Calculated properties

The removal of one surface atom as HfCl4(g) on rearranged, initially bare monoclinic HfO2(001) surface at an adsorbed HCl coverage of 8.5 nm⁻² (1.05 nm² supercell) was studied in rev-vdW-DF2//r2SCAN+rVV10 (remark: not checked against measurements; a rebuilt layer, which a real surface needn't reach; an upper bound), where its removal energy (at the easiest site found, with any ligands taken from the surface) equals 2.63 eV. Within HSE06//r2SCAN+rVV10, the removal of one surface atom as SiF4(g) on 4H-SiC(0001), with one H on each top Si atom, after adsorbing 4.1 HF per nm² (0.98 nm² supercell) (remark: not checked against measurements; a rebuilt layer, which a real surface needn't reach; an upper bound; on the hexagonally stacked one of this polytype's two terraces) is found to have a removal energy (at the easiest site found, with any ligands taken from the surface) of 2.55 eV. The removal of one surface atom as CuF(g) on initially clean Cu(110) after adsorption of 11.2 F atoms per nm² (0.72 nm² supercell) was studied in rev-vdW-DF2//r2SCAN+rVV10 (remark: not checked against measurements; a rebuilt layer, which a real surface needn't reach; an upper bound), where its removal energy (at the easiest site found, with any ligands taken from the surface) equals 2.91 eV. The removal of one surface atom as H2O(g) on fluorinated m-ZrO2(001), 7.5 bridging F nm⁻², after an uptake of 3.7 HF nm⁻² (1.07 nm² supercell) was studied in RPBE//r2SCAN+rVV10 (remark: not checked against measurements; an upper bound), where its removal energy (at the easiest site found, with any ligands taken from the surface) equals 1.23 eV. The removal of one surface atom as ZnF2(g) on rearranged OH-bearing amorphous InGaZnO4 surface at an adsorbed HF coverage of 1.7 nm⁻² (1.16 nm² supercell) was studied in RPBE//r2SCAN+rVV10 (remark: not checked against measurements; a rebuilt layer, which a real surface needn't reach; an upper bound; one patch of a glass that a learned potential made), where its removal energy (at the easiest site found, with any ligands taken from the surface) equals 2.97 eV. The removal of one surface atom as Pd(g) on initially bare Pd(111), after adsorbing 22.9 H per nm² (0.79 nm² cell) was studied in r2SCAN+rVV10 (remark: not checked against measurements; an upper bound; its electronic state is in doubt; r2SCAN+rVV10's magnetism here may be an artefact), where its removal energy (at the easiest site found, with any ligands taken from the surface) equals 5.78 eV. Within r2SCAN+rVV10, the removal of one surface atom as GeH(g) on initially bare Ge(100), with buckled dimers (p(2×2)), after adsorbing 3.1 H per nm² (1.28 nm² cell) (remark: not checked against measurements; an upper bound) is found to have a removal energy (at the easiest site found, with any ligands taken from the surface) of 5.37 eV. The removal of one surface atom as SiF3(g) on initially bare Si0.5Ge0.5(100), with buckled dimers (p(2×2)), after adsorbing 16.3 F per nm² (1.23 nm² supercell) was studied in RPBE//r2SCAN+rVV10 (remark: not checked against measurements; a rebuilt layer, which a real surface needn't reach; an upper bound; one random arrangement of the alloy), where its removal energy (at the easiest site found, with any ligands taken from the surface) equals 2.07 eV. Within r2SCAN+rVV10, the removal of one surface atom as NO(g) on initially bare TiN(100), after replacing 11.2 N per nm² by O (0.71 nm² cell) (remark: not checked against measurements; an upper bound; the slab may be too thin) is found to have a removal energy (at the easiest site found, with any ligands taken from the surface) of 10.15 eV. The removal of one surface atom as GaCl3(g) on rearranged bare (010)-oriented beta-Ga2O3 surface that has adsorbed 7.3 × 10¹⁴ HCl molecules/cm² (1.37 nm² supercell) was studied in r2SCAN+rVV10 (remark: not checked against measurements; a rebuilt layer, which a real surface needn't reach; an upper bound), where its removal energy (at the easiest site found, with any ligands taken from the surface) equals 1.67 eV. The removal of one surface atom as SiF4(g) on (0001) surface of β-Si3N4 bearing 6.0 NH2 and 6.0 NH per nm², after 6.0 NH2 per nm² were replaced by F (1.50 nm² supercell) was studied in RPBE//r2SCAN+rVV10 (remark: not checked against measurements; an upper bound), where its removal energy (at the easiest site found, with any ligands taken from the surface) equals 6.67 eV. Within rev-vdW-DF2//r2SCAN+rVV10, the removal of one surface atom as Al(g) on initially clean Al(100) after adsorption of 18.9 O atoms per nm² (1.27 nm² supercell) (remark: not checked against measurements; a rebuilt layer, which a real surface needn't reach; an upper bound) is found to have a removal energy (at the easiest site found, with any ligands taken from the surface) of 3.95 eV. Within r2SCAN+rVV10, the removal of one surface atom as TaCl(g) on initially bare cubic TaN(100), after adsorbing 10.4 Cl per nm² (0.77 nm² cell) (remark: not checked against measurements; a rebuilt layer, which a real surface needn't reach; an upper bound; r2SCAN+rVV10's magnetism here may be an artefact; the slab may be too thin; the starting surface has a lower form) is found to have a removal energy (at the easiest site found, with any ligands taken from the surface) of 7.45 eV. The removal of one surface atom as Ru(g) on Cl-adsorbed RuAl(110) (θ = 16.0 Cl/nm², initially adsorbate-free surface) (1.00 nm² supercell) was studied in r2SCAN+rVV10 (remark: not checked against measurements; a rebuilt layer, which a real surface needn't reach; an upper bound; r2SCAN+rVV10's magnetism here may be an artefact), where its removal energy (at the easiest site found, with any ligands taken from the surface) equals 6.48 eV. The removal of one surface atom as AlCl3(g) on rearranged OH-bearing amorphous Al2O3 surface at an adsorbed HCl coverage of 7.2 nm⁻² (1.11 nm² supercell) was studied in RPBE//r2SCAN+rVV10 (remark: not checked against measurements; a rebuilt layer, which a real surface needn't reach; an upper bound; one patch of a glass that a learned potential made), where its removal energy (at the easiest site found, with any ligands taken from the surface) equals 0.90 eV. Within r2SCAN+rVV10, the removal of one surface atom as H2O(g) on hydroxylated cubic bixbyite Y2O3(111) (initial bridging OH density 3.1 nm⁻²) at an adsorbed HF coverage of 3.1 nm⁻² (1.94 nm² supercell) (remark: not checked against measurements; a rebuilt layer, which a real surface needn't reach; an upper bound) is found to have a removal energy (at the easiest site found, with any ligands taken from the surface) of 1.66 eV.